Computed values

| Compound | Space group | System | Theory | Remark | Result |
|---|---|---|---|---|---|
| (1-102) face of alpha-phase Al2O3, hydroxylated to 4.1 terminally bound and 4.1 bridge-bonded OH per nm² | - | surface Al atom (bonded to 5 O, and to Cl of the adsorbate; 1.7 Å below the adsorbate-free surface's top heavy atom; one of 2 alike) beside intact adsorbed HfCl4, adsorbed at an areal density of 0.82/nm² | r²SCAN on r²SCAN+rVV10 geometries | a bond of the surface opens | Bader charge on Al in the ground state 2.50 e; Bader charge on Al in the core-hole state, including the charge of the hole 2.89 e; range (max − min) of Al 2p3/2 shifts over like atoms in the initial-state approximation 0.14 eV |
| Ag | Fm-3m | Al migration by the vacancy mechanism, on Ag's site, paired with a vacancy of Ag | r2SCAN | - | Bader charge of Al in the lowest-energy configuration 1.00 e; local magnetic moment on Al in the most stable configuration 0 Bohr magnetons; relaxation volume Ω_rel of the lowest-energy state -8.2 Å^3; shortest Al-Ag distance in the lowest-energy state 2.85 Å |
| bare Al(111) slab | - | surface Al atom (bonded to 7 Al, and to F of the adsorbate; 0.3 Å above the adsorbate-free surface's top heavy atom) beside reacted SF6 (split into F3S (with no bond to the surface) and 3 × F (on Al)), adsorbed at an areal density of 0.91/nm² | r²SCAN on r²SCAN+rVV10 geometries | other products may be lower | Bader charge on Al in the ground state 0.94 e; Bader charge on Al in the core-hole state, including the charge of the hole -0.28 e |
| amorphous SiO2 with 4.1 OH groups/nm² | - | Al atom (in C4H10AlO; bonded to O and C, and to 2 O of the surface) of the adsorbed product of the step O-H* + AlMe2(OiPr) → O-AlMe(OiPr)* + CH4, adsorbed at an areal density of 0.69/nm² | r²SCAN on r²SCAN+rVV10 geometries | one small patch, and a learned potential made the glass; the surface is metastable, as it has a lower form; the product may have lower forms | Bader charge on Al in the ground state 2.42 e; Bader charge on Al in the core-hole state, including the charge of the hole 2.75 e; number of electrons gained by the adsorbate on core-hole formation from Bader analysis, which overestimates the charge transfer 0.23 |
| ZnSe | - | Al substituting for Zn adjacent to H in an interstitial position (Al_Zn–H_i), charge 0, atom: Al with 1 H at 1.62 Å and 4 Se at 2.44 to 2.79 Å, part of the defect | r2SCAN | - | ground-state Bader charge of Al 2.19 e |